Simulation summary

1. AgF<sub>6</sub>Na<sub>2</sub>Sc (R3): DFT (r2SCAN) ΔE(VB1–VB2) 0.00 eV
2. Ac<sub>2</sub>MgO<sub>6</sub>Zr (P2<sub>1</sub>/c): DFT (r2SCAN) ΔE(VB1–VB2) 0.00 eV
3. Ag<sub>2</sub>DyErO<sub>4</sub> (P-3m1): DFT (r2SCAN) ΔE(VB1–VB2) 0.00 eV
4. In<sub>2</sub>KO<sub>2</sub>Rb (Cm): DFT (r2SCAN) ΔE(VB1–VB2) 0.79 eV
5. C8H15N3S (P-1): r2SCAN+rVV10 ΔE(VB1–VB2) 0.07 eV
6. C<sub>3</sub>ClO<sub>3</sub>Tc (I-43m): r2SCAN+rVV10 ΔE(VB1–VB2) 0.00 eV
7. CaPTe<sub>3</sub> (P2<sub>1</sub>/c): r2SCAN+rVV10 ΔE(VB1–VB2) 0.00 eV
8. Mg(ClO4)2 (P21/c): DFT (r2SCAN) ΔE(VB1–VB2) 0.00 eV
9. CdK<sub>2</sub>S<sub>4</sub>Zn<sub>2</sub> (C2/m): DFT (r2SCAN) ΔE(VB1–VB2) 0.55 eV
10. C<sub>30</sub>H<sub>26</sub>N<sub>12</sub>S<sub>2</sub> (P-1): r2SCAN+rVV10 ΔE(VB1–VB2) 0.03 eV
11. Ca2ZnSbP (P21/m): r2SCAN+rVV10 ΔE(VB1–VB2) 0.63 eV
12. Cu<sub>2</sub>KP (I4<sub>1</sub>/amd): DFT (r2SCAN) ΔE(VB1–VB2) 0.00 eV
13. H<sub>4</sub>RbRh (P-1): DFT (r2SCAN) ΔE(VB1–VB2) 0.07 eV
14. Cs2Pb2ICl5 (Amm2): r2SCAN+rVV10 ΔE(VB1–VB2) 1.09 eV
15. Cl<sub>6</sub>CsCuZn<sub>2</sub> (C2/c): r2SCAN+rVV10 ΔE(VB1–VB2) 0.00 eV
16. layered perovskite NaO<sub>4</sub>TiY (Pbcm): DFT (r2SCAN) ΔE(VB1–VB2) 0.04 eV
17. C2H6AlCl3Te (Pbcm): r2SCAN+rVV10 ΔE(VB1–VB2) 0.00 eV
18. C9H12ClN3O3Zn (P-1): r2SCAN+rVV10 ΔE(VB1–VB2) 0.16 eV
19. C<sub>10</sub>H<sub>21</sub>NO<sub>7</sub>Zn (P-1): r2SCAN+rVV10 ΔE(VB1–VB2) 0.01 eV
20. F<sub>6</sub>PtSr (P-31c): DFT (r2SCAN) ΔE(VB1–VB2) 0.00 eV
21. Cs<sub>2</sub>HO<sub>3</sub>P (Pnma): DFT (r2SCAN) ΔE(VB1–VB2) 0.00 eV
22. K3TaO4 (I-42m): DFT (r2SCAN) ΔE(VB1–VB2) 0.00 eV
23. KVO<sub>2</sub>(SO<sub>4</sub>)·3H<sub>2</sub>O (P2<sub>1</sub>): DFT (r2SCAN) ΔE(VB1–VB2) 0.00 eV
24. AuBrCl<sub>2</sub>Rb (C2/m): r2SCAN+rVV10 ΔE(VB1–VB2) 0.45 eV
25. Ag4TiS4 (I-42m): DFT (r2SCAN) ΔE(VB1–VB2) 0.19 eV
26. Na2HoTmSe4 (P2/m): r2SCAN+rVV10 ΔE(VB1–VB2) 0.00 eV
27. Cs2HgPo (Fm-3m): r2SCAN+rVV10 ΔE(VB1–VB2) 0.06 eV
28. BrHTeTh (R3m): r2SCAN+rVV10 ΔE(VB1–VB2) 0.23 eV
29. O<sub>3</sub>TaZn (P-1): DFT (r2SCAN) ΔE(VB1–VB2) 1.22 eV
30. Cu<sub>2</sub>KNaSe<sub>2</sub> (P-3m1): DFT (r2SCAN) ΔE(VB1–VB2) 0.00 eV
31. Li2Cd2SbP (R3m): DFT (r2SCAN) ΔE(VB1–VB2) 0.00 eV
32. KScSe2 (R-3m): r2SCAN+rVV10 ΔE(VB1–VB2) 0.00 eV